First-principles data

According to DD-PBE0 on HSE06 geometries, Zn on Si's site next to interstitial F in diamond cubic Si (Fd-3m) (charge +1, spin 1, about Cs symmetry, nucleus: Si with 4 Si at 2.36 to 2.37 Å, 3.69 Å from the atom with the most spin, mean of 6 alike) (remark: the ground state is unsure; not fully relaxed; sensitive to the k-mesh) has an integrated spin magnetization in the atom's Voronoi volume of 0.026 electrons.